Calculated properties

* tetragonal SnCd3Se2Te2 (P4mm): rev-vdW-DF2 (remark: doubtful) volume 26 Å³ per atom